DFT results

Compound, Space group, Case, Method, Remark, Result
ordered AlSb0.75As0.25, P-43m, "N interstitial defect (N_i), alloy with an ordered atomic arrangement", HSE06, a lower state may be missing; this method missed its lab check, highest stable defect charge state 1 e; minimum stable charge q_min -3 e
YAl3N4, Cm, "Au atom occupying an Y lattice site (Au_Y), alloy with an ordered atomic arrangement", r²SCAN with HSE06 band edges, the carriers may be the host's own; a charge may not be stable, highest stable defect charge state 2 e
MgZnSe2, P-4m2, "interstitial P, an ordered alloy", HSE06, a lower state may be missing; the guest may have taken a host atom's site; this method missed its lab check, highest stable defect charge state 3 e
ordered Ga0.75Al0.25P, P-43m, "Li atom occupying a Ga lattice site (Li_Ga), alloy with an ordered atomic arrangement", DD-RSH-CAM, a charge may not be stable; a further charge may be stable, highest stable defect charge state 0.00 e
HfZrO4, P21, "Ag on Hf's site, an ordered alloy", DD-RSH-CAM, -, highest stable defect charge state 1 e; minimum stable charge q_min -3 e
YAG (YAG), Ia-3d, "Sr atom occupying an Al lattice site (Sr_Al), site 16a, first coordination shell 6 × O, average site–O distance 1.92 Å", DD-RSH-CAM, this method missed its lab check, highest stable defect charge state 1 e; minimum stable charge q_min -1 e
arsenic triselenide, C2/m, Mn interstitial defect (Mn_i), r²SCAN+rVV10 with HSE06 band edges, a lower state may be missing; a further charge may be stable; this method missed its lab check, highest stable defect charge state 2 e; minimum stable charge q_min -1 e
zinc-blende InSb, F-43m, interstitial Ag, DD-RSH-CAM, a lower state may be missing; this method missed its lab check, highest stable defect charge state 1 e; minimum stable charge q_min 0.00 e
α-quartz GeO2, P3121, Mn on Ge's site, DD-RSH-CAM, the carriers may be the host's own; a charge may not be stable; this method missed its lab check, highest stable defect charge state 3 e
GaAlSb2, P-4m2, "interstitial Mg, an ordered alloy", HSE06, a further charge may be stable; a lower state may be missing; this method missed its lab check, highest stable defect charge state 2 e
ordered In0.25Al0.75P, P-43m, "Hf atom occupying an Al lattice site (Hf_Al), alloy with an ordered atomic arrangement", r²SCAN with HSE06 band edges, a further charge may be stable; this method missed its lab check, highest stable defect charge state 1 e; minimum stable charge q_min 0.00 e
zinc-blende aluminum phosphide, F-43m, Au atom occupying an Al lattice site (Au_Al), DD-RSH-CAM, -, highest stable defect charge state 1 e; minimum stable charge q_min -2 e
ordered Ga0.125Al0.875N, Cm, "vanadium atom occupying a Ga lattice site, alloy with an ordered atomic arrangement", HSE06, this method missed its lab check, highest stable defect charge state 2 e; minimum stable charge q_min -1 e
rhombohedral bismuth selenide, -, Mg atom occupying a Bi lattice site (Mg_Bi), r²SCAN+rVV10 with HSE06 band edges, this method missed its lab check, highest stable defect charge state 0.00 e; minimum stable charge q_min -1 e
boron carbide, Cm, Ar interstitial defect (Ar_i), DD-RSH-CAM, the carriers may be the host's own; a lower state may be missing; the guest may have taken a host atom's site; this method missed its lab check, highest stable defect charge state 2 e; minimum stable charge q_min -2 e
orthorhombic antimony selenide, Pnma, Pd interstitial defect (Pd_i), r²SCAN+rVV10 with HSE06 band edges, a lower state may be missing; a charge may not be stable; a further charge may be stable, highest stable defect charge state 4 e